According to PET-OMat, by classical dynamics, MgCo2(PO4)2 (space group P21/c) (temperature: 1600) has a mean linear thermal expansion coefficient from 300 to 1600 K by molecular dynamics with a universal interatomic potential of 15.5 10⁻⁶/K.
According to PET-MAD, by classical dynamics, the scandium oxide Sc5O2 (space group C2/m) (temperature: 1600) has a mean linear thermal expansion coefficient from 300 to 1600 K by molecular dynamics with a universal interatomic potential of 19.6 10⁻⁶/K.
At the PET-MAD, by classical dynamics level, Pt2Ga2Al (space group P-3m1) (temperature: 1600) shows a mean linear thermal expansion coefficient from 300 to 1600 K by molecular dynamics with a universal interatomic potential of 15.2 10⁻⁶/K.
At the PET-MAD, by classical dynamics level, the platinum aluminum germanide Pt6AlGe (space group I-42m) (temperature: 1600) shows a mean linear thermal expansion coefficient from 300 to 1600 K by molecular dynamics with a universal interatomic potential of 17.2 10⁻⁶/K.
According to PET-MAD, by classical dynamics, ZrAl4C4 (space group P-3m1) (temperature: 1600) has a mean linear thermal expansion coefficient from 300 to 1600 K by molecular dynamics with a universal interatomic potential of 9.6 10⁻⁶/K.